r2SCAN with independent particles and HSE06's gap, at 589 nm predicts that Na3Ag3W2O6F6 (R-3) has a birefringence at 589 nm (if below the direct band gap) of 0.174 and a refractive index at 589 nm (for photon energies below the direct gap) of 1.90.
r2SCAN with independent particles and HSE06's gap, at 589 nm predicts that monoclinic Y₂MoO₆ (No. 15) has a birefringence at 589 nm (if below the direct band gap) of 0.107 and a refractive index at 589 nm (for photon energies below the direct gap) of 2.16.
r2SCAN with independent particles and HSE06's gap, at 589 nm predicts that tetragonal lithium indium oxide (LiInO₂) (No. 141) has a birefringence at 589 nm (if below the direct band gap) of 0.016 and a refractive index at 589 nm (for photon energies below the direct gap) of 1.95.
r2SCAN with independent particles and HSE06's gap, at 589 nm gives rhombohedral YAlCO (No. 166) a birefringence at 589 nm (if below the direct band gap) of 0.174 and a refractive index at 589 nm (for photon energies below the direct gap) of 2.89.
r2SCAN+U with independent particles and r2SCAN+U's gap, at 589 nm predicts that cubic nickel oxide (NiO) (No. 225) has a birefringence at 589 nm (if below the direct band gap) of 0.000 and a refractive index at 589 nm (for photon energies below the direct gap) of 2.43.
r2SCAN with independent particles and HSE06's gap, at 589 nm predicts that orthorhombic ordered In₀.₅GaAl₀.₅O₃ (No. 33) has a birefringence at 589 nm (if below the direct band gap) of 0.008 and a refractive index at 589 nm (for photon energies below the direct gap) of 1.88.
r2SCAN with independent particles and HSE06's gap, at 589 nm gives cubic Rb₃BiO₃ (No. 198) a birefringence at 589 nm (if below the direct band gap) of 0.000 and a refractive index at 589 nm (for photon energies below the direct gap) of 1.84.
r2SCAN with independent particles and HSE06's gap, at 589 nm gives hexagonal Bi₂Ge₃O₉ (No. 176) a birefringence at 589 nm (if below the direct band gap) of 0.029 and a refractive index at 589 nm (for photon energies below the direct gap) of 1.91.
r2SCAN with independent particles and HSE06's gap, at 589 nm gives orthorhombic tellurium dioxide (TeO₂) (No. 19) a birefringence at 589 nm (if below the direct band gap) of 0.115 and a refractive index at 589 nm (for photon energies below the direct gap) of 2.32.
r2SCAN with independent particles and HSE06's gap, at 589 nm gives triclinic ordered Ga₁.₅Al₀.₅O₃ (No. 2) a birefringence at 589 nm (if below the direct band gap) of 0.016 and a refractive index at 589 nm (for photon energies below the direct gap) of 1.84.
r2SCAN+U with independent particles and r2SCAN+U's gap, at 589 nm predicts that rhombohedral nickel stannate (NiSnO₃) (No. 148) has a birefringence at 589 nm (if below the direct band gap) of 0.019 and a refractive index at 589 nm (for photon energies below the direct gap) of 2.17.
r2SCAN with independent particles and HSE06's gap, at 589 nm predicts that orthorhombic magnesium germanium nitride (No. 33) has a birefringence at 589 nm (if below the direct band gap) of 0.026 and a refractive index at 589 nm (for photon energies below the direct gap) of 2.14.
r2SCAN with independent particles and HSE06's gap, at 589 nm gives trigonal Al₂V₄O₉ (No. 165) a birefringence at 589 nm (if below the direct band gap) of 1.497 and a refractive index at 589 nm (for photon energies below the direct gap) of 3.19.
r2SCAN with independent particles and HSE06's gap, at 589 nm gives orthorhombic Li₅AsS₄Br₂ (No. 38) a birefringence at 589 nm (if below the direct band gap) of 0.070 and a refractive index at 589 nm (for photon energies below the direct gap) of 2.10.
r2SCAN with independent particles and HSE06's gap, at 589 nm predicts that monoclinic gadolinium molybdate has a birefringence at 589 nm (if below the direct band gap) of 0.101 and a refractive index at 589 nm (for photon energies below the direct gap) of 2.18.
r2SCAN+U with independent particles and r2SCAN+U's gap, at 589 nm gives cubic nickel germanate (Ni₂GeO₄) (No. 227) a birefringence at 589 nm (if below the direct band gap) of 0.009 and a refractive index at 589 nm (for photon energies below the direct gap) of 2.14.